BaF3 (Pmmn) by r²SCAN → u_rms(Ba) along a at 298 K 0.097 angstrom, rms displacement of Ba along the b axis at 298 K 0.099 angstrom, square root of the c-axis mean-square displacement (MSD) of Ba at 298 K 0.105 angstrom, u_rms(F) along a at 298 K 0.131 angstrom, rms displacement of F along the b axis at 298 K 0.195 angstrom, square root of the c-axis mean-square displacement (MSD) of F at 298 K 0.166 angstrom
MnInAlSe4 (I-4) by r2SCAN+rVV10 → square root of the c-axis mean-square displacement (MSD) of Se at 298 K 0.117 angstrom, root-mean-square displacement of selenium perpendicular to the c axis at 298 K 0.116 angstrom